First-principles data

An O atom (neighbours Zn at 1.87 Å (which has 4 O), Ga at 1.93 Å (5 O), In at 2.09 Å (5 O)) in a-InGaZnO4 model prepared by cooling at 3 K/ps (defect-free, melt-quenched sample 5) was studied in r2SCAN ΔSCF (remark: not checked against measurements; a learned potential made the glass), where its O 1s core-level shift (CLS) from the mean O binding energy in the pristine film equals -0.35 eV.
Within r2SCAN ΔSCF, S on O's site next to interstitial H in alpha-quartz SiO2 [P3221] (charge -1, atom: O with 2 Si at 1.58 to 1.64 Å, 2.2 Å from the defect) (remark: such values missed their lab check) is found to have a ΔBE(O 1s) vs. defect-free bulk of -1.81 eV, an initial-state contribution to the O 1s core-level shift relative to the perfect crystal of -1.57 eV and a ΔEB(O 1s) due to final-state effects (vs. the pristine host) of -0.24 eV.